When a neutral H interstitial in CaPbMo2O8 in I-4 (24-atom cell, from the pure elements) is calculated with DFT-PBEsol, the formation energy E_f is 0.98 eV.

We ran BLYP on NiH(001) surface in Fm-3m, no. 225 (7.4 Å slab) and found that its workfunction is 4.11 eV.

We ran DFT-PBE on a neutral Mg interstitial in MgCd2Zn3O6 in P3m1 (36-atom cell, from the pure elements) and found that its formation energy E_f is -0.69 eV.

When In2Sc3N5 in R-3m, no. 166 is calculated with DFT-PBE (remark: doubtful: it includes the strain energy of another functional's geometry), the ΔHf is -1.00 eV/atom.

As measured, AlP (F-43m) has a band gap of 2.5 eV (0 K). We ran GW (G0W0@PBEsol) on wurtzite AlP and found that its calculated energy gap is 2.72 eV.

We ran DFT-PBE on a neutral nickel-on-magnesium antisite (NiMg) in perovskite MgCNi3 (supercell of 35 atoms) and found that its total spin moment per cell is 0.999 μ_B and its largest local spin magnetic moment μ_spin is 0.489 μ_B.

We ran DFT-PBE on Al2InScO6 in Imm2, no. 44 and found that its average distance between Sc and its 5 nearest neighbours is 2.142 angstrom.

When a neutral sulfur-on-antimony antisite (SSb) (site 2 of 2) in Sb4S3Te3 in P-1, no. 2 (supercell of 30 atoms) is calculated with DFT-PBE, the calculated HOMO-LUMO gap is 0.000 eV.

When the (100) surface of InGa2P3 in Imm2 (7.9 Å film) is calculated with DFT-r2SCAN, the electron affinity χ is 4.02 eV.

When TiHfO4 (orthorhombic, Pbcn) is measured, the optical gap is 3.42 eV (film, annealed, indirect allowed transition, XPS Hf:Ti 0.38:0.62, optical absorption). When TiHfO4(100) surface in C2/m, no. 12 (5.1 Å slab) is calculated with DFT-PBEsol, the calculated energy gap is 2.78 eV.

We ran PET-OMat-S (machine-learned potential) on the (11-20) surface of InAl4P3As2 in R3m (4.0 Å film) and found that its surface formation energy is 0.58 J m-2.

Measurements on CdS (P63mc) find an electron affinity of 4.5 eV (n-type). We ran PW91 on zincblende CdS(110) surface (8.3 Å slab) and found that its electron affinity χ is 4.35 eV.